ordered Si₀.₅Sn₀.₅ in P6₃mc; HSE06; calculated band gap: 1.0 eV
Ag₂EuGaGe in I4mm; r²SCAN; C13: 62.68 GPa; C33: 113.5 GPa; C44: 36.61 GPa; maximum site-projected spin moment: 6.832 μ_B; Hill-averaged Poisson ratio: 0.307; longitudinal wave velocity of the polycrystalline aggregate: 3.757 km s⁻¹